ZnRhSr₂ (space group R3m)
functional: MACE-MPA-0 (machine-learned potential)
C44: 6.70 GPa
Voigt-Reuss-Hill Poisson ratio ν_VRH: 0.289
vL (polycrystal): 2.943 km s⁻¹
polycrystalline shear wave velocity: 1.603 km s⁻¹
ΘD (elastic): 166.1 K

SnLu₄C₂As (space group P6̄m2)
functional: PET-OMat-S (machine-learned potential)
C44: 50.12 GPa
Voigt-Reuss-Hill Poisson ratio ν_VRH: 0.252
vL (polycrystal): 4.052 km s⁻¹
polycrystalline shear wave velocity: 2.334 km s⁻¹
ΘD (elastic): 284.6 K

NaLaOTe (space group P4/nmm)
functional: SevenNet-l3i5 (machine-learned potential)
C44: 17.76 GPa
Voigt-Reuss-Hill Poisson ratio ν_VRH: 0.301
vL (polycrystal): 3.836 km s⁻¹
polycrystalline shear wave velocity: 2.046 km s⁻¹
ΘD (elastic): 235.1 K

CsAlC2S6 (space group R-3)
functional: SevenNet-0 (machine-learned potential)
C44: 4.78 GPa
highest Γ-point phonon frequency of the simulation cell: 807.2 cm⁻¹
Voigt-Reuss-Hill Poisson ratio ν_VRH: 0.343
vL (polycrystal): 3.685 km s⁻¹
polycrystalline shear wave velocity: 1.801 km s⁻¹
ΘD (elastic): 206.3 K

Sn₂Ni₅Pt (space group I4/mmm)
functional: SevenNet-l3i5 (machine-learned potential)
C44: 65.55 GPa
Voigt-Reuss-Hill Poisson ratio ν_VRH: 0.346
vL (polycrystal): 4.557 km s⁻¹
polycrystalline shear wave velocity: 2.210 km s⁻¹
ΘD (elastic): 308.8 K

AlIn₂Sc₂N₅ (space group R3̄m)
functional: MACE-MPA-0 (machine-learned potential)
C44: 100.9 GPa
Voigt-Reuss-Hill Poisson ratio ν_VRH: 0.264
vL (polycrystal): 7.575 km s⁻¹
polycrystalline shear wave velocity: 4.287 km s⁻¹
ΘD (elastic): 629.7 K

Ag₂Y₃La (space group P4/mmm)
functional: MACE-MPA-0 (machine-learned potential)
C44: 29.46 GPa
Voigt-Reuss-Hill Poisson ratio ν_VRH: 0.265
vL (polycrystal): 3.495 km s⁻¹
polycrystalline shear wave velocity: 1.975 km s⁻¹
ΘD (elastic): 215.8 K

LiAgB2O4 (space group I-4)
functional: MACE-MPA-0 (machine-learned potential)
C44: 70.88 GPa
Voigt-Reuss-Hill Poisson ratio ν_VRH: 0.316
vL (polycrystal): 7.703 km s⁻¹
polycrystalline shear wave velocity: 3.999 km s⁻¹
ΘD (elastic): 644.0 K

TiZn₆O₈ (space group Fm3̄m)
functional: PBEsol+U
C44: 75.30 GPa
Voigt-Reuss-Hill Poisson ratio ν_VRH: 0.325
vL (polycrystal): 6.333 km s⁻¹
polycrystalline shear wave velocity: 3.227 km s⁻¹
ΘD (elastic): 493.7 K

Tl₄SbAsBi₂ (space group I4̄)
functional: MACE-MPA-0 (machine-learned potential)
C44: 6.83 GPa
Voigt-Reuss-Hill Poisson ratio ν_VRH: 0.406
vL (polycrystal): 2.215 km s⁻¹
polycrystalline shear wave velocity: 0.883 km s⁻¹
ΘD (elastic): 88.43 K

Ba₄N₂HI (space group R3̄m)
functional: MACE-MPA-0 (machine-learned potential)
C44: 16.22 GPa
Voigt-Reuss-Hill Poisson ratio ν_VRH: 0.296
vL (polycrystal): 3.360 km s⁻¹
polycrystalline shear wave velocity: 1.807 km s⁻¹
ΘD (elastic): 196.6 K

PdPtSi₄ (space group P4/mmm)
functional: PET-OMAD-S (machine-learned potential)
C44: 12.42 GPa
Voigt-Reuss-Hill Poisson ratio ν_VRH: 0.458
vL (polycrystal): 4.651 km s⁻¹
polycrystalline shear wave velocity: 1.292 km s⁻¹
ΘD (elastic): 174.6 K

In₄Au₂Cu (space group R3̄m)
functional: PET-OMat-S (machine-learned potential)
C44: 21.23 GPa
Voigt-Reuss-Hill Poisson ratio ν_VRH: 0.399
vL (polycrystal): 2.951 km s⁻¹
polycrystalline shear wave velocity: 1.208 km s⁻¹
ΘD (elastic): 143.4 K

KRbSe (space group P4₂/mmc)
functional: PET-OMAD-S+D3(BJ) (machine-learned potential)
C44: 5.76 GPa
Voigt-Reuss-Hill Poisson ratio ν_VRH: 0.359
vL (polycrystal): 3.078 km s⁻¹
polycrystalline shear wave velocity: 1.445 km s⁻¹
ΘD (elastic): 145.0 K

BaFe2SbAs (space group I4mm)
functional: PET-OMat-S (machine-learned potential)
C44: 34.03 GPa
Voigt-Reuss-Hill Poisson ratio ν_VRH: 0.305
vL (polycrystal): 3.552 km s⁻¹
polycrystalline shear wave velocity: 1.881 km s⁻¹
ΘD (elastic): 222.7 K

Ag₂NiSi (space group I4̄m2)
functional: r2SCAN meta-GGA
remark: doubtful: it relaxed to a cell whose proportions differ from the given one's by over 8%
C44: -0.24 GPa